{"compound": "tetragonal Sc₂NiIn₈", "space_group": "P4/mmm, tetragonal", "system": "neutral point defect V_Sc, supercell size: 33 atoms, reference: pure elements", "method": "PET-MAD-S 1.6 (machine-learned potential)", "energy of formation [eV]": 1.51}
{"compound": "In3Ga2AlN6", "space_group": "R3", "system": "Si substituting for Ga (site 1 of 2), 1 in 4", "method": "SevenNet-l3i5 (machine-learned potential)", "substitutional energy [eV]": -0.84}
{"compound": "orthorhombic LaCoGe₂", "space_group": "Cmcm, orthorhombic", "system": "(001) facet, 8.4 Å slab", "method": "DFT (PBEsol)", "workfunction [eV]": 3.97}
{"compound": "monoclinic Ba₅Mg", "space_group": "C2/m, monoclinic", "method": "SOGGA", "density of states within about 0.2 eV of the Fermi energy [states/eV per atom]": 1.582}
{"compound": "orthorhombic Hf₂CuSi₄", "space_group": "Cmcm, orthorhombic", "system": "(001) facet, 5.5 Å slab", "method": "BEEF-vdW", "calculated band gap [eV]": 0.00}
{"compound": "ZrIrP", "space_group": "Pnma", "system": "(100) surface, 6.5 Å film", "method": "DFT (PBEsol)", "surface energy [J m-2]": 2.61}
{"compound": "monoclinic TaNi₄Ga", "space_group": "C2/m, monoclinic", "system": "(100) facet, 6.4 Å slab", "method": "r2SCAN meta-GGA", "surface energy [J m-2]": 1.97}
{"compound": "CdHgZn6Se8", "space_group": "P-42m", "method": "r2SCAN meta-GGA", "cell parameter a [angstrom]": 5.787, "c-axis length [angstrom]": 11.57}
{"compound": "monoclinic CaAg₈Zn₄", "space_group": "C2/m, monoclinic", "system": "neutral point defect Caᵢ, supercell size: 26 atoms, reference: pure elements", "method": "DFT (PBEsol)", "remark": "doubtful: the cell, or its vacuum, may be too small for this result", "energy of formation [eV]": 2.06}
{"compound": "orthorhombic TlCdSb", "space_group": "Pnma, orthorhombic", "system": "(010) facet, 9.9 Å slab", "method": "vdW-DF-C09", "remark": "doubtful: it includes the strain energy of another functional's geometry", "surface energy [J m-2]": 0.53}
{"compound": "MnFe2CoNi2", "space_group": "P4/mmm", "system": "(110) surface, 6.9 Å film", "method": "SOGGA", "spin polarization near the Fermi level [%]": -44.32, "maximum local spin moment [Bohr magnetons]": 3.832}
{"compound": "orthorhombic Cd₂ZnSeTe₂", "space_group": "Cmc2₁, orthorhombic", "system": "(010) facet, 3.8 Å slab", "method": "PET-MAD-S 1.6+D3(BJ) (machine-learned potential)", "surface energy [J m-2]": 0.35}